Calculated properties

crystal  space group  case  method  remark  result
TaNb2W4Mo  Pmmm  neutral antisite tungsten on the molybdenum sublattice (WMo), 32-atom cell  MVS  -  DOS within ~0.4 eV of EF 0.532 states/eV per atom
W  Im-3m  substitutional lanthanum atom (LaW), 3.12% La  PBEsol  -  DOS within ~0.4 eV of EF 0.484 states/eV per atom
PdTe2  P-3m1  Fe substituting for Pd, 1 in 9  HSE06  -  DOS within ~0.4 eV of EF 0.332 states/eV per atom
Ca2Au3InGa4  P-4m2  -  MS2  -  DOS within ~0.4 eV of EF 0.385 states/eV per atom
Mn2CoPtNi2Al2  P-4m2  cadmium incorporated on the manganese sublattice (CdMn), 1 in 8  r2SCAN  doubtful: it relaxed to a cell whose proportions differ from the given one's by over 8%  DOS within ~0.4 eV of EF 0.332 states/eV per atom; degree of spin polarisation around EF 2.54 %; total spin moment per cell 36.54 μ_B; highest spin magnetic moment among all atomic sites 3.732 μ_B
Zr3Pd4  R-3  -  HSE06  -  DOS within ~0.4 eV of EF 0.512 states/eV per atom
NbW2MoCo8  P-4m2  neutral cobalt vacancy defect (VCo) (site 2 of 2), 24-atom cell  PBEsol  -  DOS within ~0.4 eV of EF 1.491 states/eV per atom; degree of spin polarisation around EF -0.48 %; total spin moment per cell 0.190 μ_B; highest spin magnetic moment among all atomic sites 0.280 μ_B
HfPd6In  P4/mmm  neutral antisite indium on the palladium sublattice (InPd) (next to 4 In and 8 Pd), 32-atom cell  HSE06  -  DOS within ~0.4 eV of EF 0.151 states/eV per atom
Ca3Pd4Al4  I-42m  neutral calcium vacancy defect (VCa), 33-atom cell  r2SCAN+D3(BJ)  -  DOS within ~0.4 eV of EF 0.454 states/eV per atom
Cu2GeS3  Imm2  tellurium incorporated on the sulfur sublattice (TeS) (next to 2 Cu and 2 Ge), 1 in 15  AM05  -  DOS within ~0.4 eV of EF 0.124 states/eV per atom
VNi6In  P4/mmm  neutral N interstitial, 32-atom cell  MS-PBEl  -  DOS within ~0.4 eV of EF 0.715 states/eV per atom
PuWC2  Pnma  neutral plutonium vacancy defect (VPu), 32-atom cell  PBEsol  -  DOS within ~0.4 eV of EF 1.230 states/eV per atom; degree of spin polarisation around EF 10.65 %; total spin moment per cell 4.514 μ_B
WMo2C3  P-62m  phosphorus incorporated on the carbon sublattice (PC), 1 in 18  HSE06  -  DOS within ~0.4 eV of EF 0.135 states/eV per atom
In5GaN4As2  Cm  neutral Ga interstitial, 24-atom cell  r2SCAN+SOC  -  DOS within ~0.4 eV of EF 0.112 states/eV per atom
TaMoSe4  Pmma  phosphorus incorporated on the selenium sublattice (PSe) (next to 2 Mo and 1 Ta), 1 in 16  r2SCAN  -  DOS within ~0.4 eV of EF 0.486 states/eV per atom
La5GeSe4  I4/m  neutral La vacancy (next to 1 Ge and 5 Se), 30-atom cell  OFR2  -  DOS within ~0.4 eV of EF 0.430 states/eV per atom
Fe2Rh8Zn2Sn3Pb  I4/mmm  -  BEEF-vdW  -  DOS within ~0.4 eV of EF 0.630 states/eV per atom; degree of spin polarisation around EF -52.89 %; highest spin magnetic moment among all atomic sites 3.084 μ_B
HfTiPt3  Cmcm  -  r2SCAN  -  DOS within ~0.4 eV of EF 0.541 states/eV per atom; mixing energy relative to Hf2Pt3 and Ti2Pt3 in the I4/mmm structure 7.678 meV per atom
Mg3Ni2Ga  Fd-3m  -  LDA  -  DOS within ~0.4 eV of EF 0.450 states/eV per atom
Y2NiAl8  P4/mmm  -  r2SCAN+rVV10  -  DOS within ~0.4 eV of EF 0.289 states/eV per atom
Ti4W4C5  R3m  zirconium incorporated on the titanium sublattice (ZrTi) (3-fold site), 1 in 8  SCAN+rVV10  -  DOS within ~0.4 eV of EF 0.442 states/eV per atom
Au2Ag7InSn2  Amm2  neutral tin vacancy defect (VSn) (next to 6 Ag, 2 In and 4 Sn), 36-atom cell  vdW-DF  doubtful  DOS within ~0.4 eV of EF 0.244 states/eV per atom
HfTa5N6  P-3m1  tin incorporated on the hafnium sublattice (SnHf), 1 in 4  MS0  -  DOS within ~0.4 eV of EF 0.296 states/eV per atom
V  Im-3m  Sb substituting for V, 1 in 32  PBEsol  -  DOS within ~0.4 eV of EF 1.459 states/eV per atom
HfNbSn2S8  P3m1  bromine incorporated on the sulfur sublattice (BrS) (site 7 of 8), 1 in 24  r2SCAN  doubtful: the cells may differ in a second way, such as a distortion that only some of them made, so their differences needn't come from the stated change  DOS within ~0.4 eV of EF 0.290 states/eV per atom
Ca6ZnGa  I4/mmm  neutral Ga-on-Zn antisite, 32-atom cell  PBEsol  doubtful: it relaxed to a cell whose proportions differ from the given one's by over 8%  DOS within ~0.4 eV of EF 0.849 states/eV per atom
Sc6Ga2O  Fm-3m  neutral scandium vacancy defect (VSc), 36-atom cell  mBEEF  -  DOS within ~0.4 eV of EF 0.939 states/eV per atom
ω-Ti  -  -  r2SCAN  -  DOS within ~0.4 eV of EF 1.025 states/eV per atom
SmRuGe  P4/nmm  -  r2SCAN  -  DOS within ~0.4 eV of EF 1.340 states/eV per atom; degree of spin polarisation around EF 72.91 %; highest spin magnetic moment among all atomic sites 5.389 μ_B
Pt3Cu2  P4/m  -  HSE06  -  DOS within ~0.4 eV of EF 0.573 states/eV per atom
Co8Si  I4/mmm  Zn substituting for Co (next to 11 Co and 1 Si), 1 in 24  r2SCAN+rVV10  -  DOS within ~0.4 eV of EF 0.751 states/eV per atom; degree of spin polarisation around EF -60.80 %; total spin moment per cell 39.46 μ_B; highest spin magnetic moment among all atomic sites 1.848 μ_B
Nb3Al5  P4/mmm  lead incorporated on the aluminum sublattice (PbAl) (next to 6 Al and 6 Nb), 1 in 20  r2SCAN+SOC  -  DOS within ~0.4 eV of EF 0.432 states/eV per atom